Computed values

Formula	Space group	Theory	Bulk modulus [GPa]
Sr3Ni2O6	R-3c	r2SCAN	129